BEEF-vdW on rev-vdW-DF2 geometries gives an ordered monolayer of the phosphonic acid C12H27O3P (R-PO(OH)2 → RPO3* + H2, R = dodecyl) on pristine Cu(100) (areal density 3.94 nm⁻², 1-molecule supercell) (remark: this kind of calculation missed its lab check; such changes were mostly too negative) a work function change upon coating of 0.18 eV.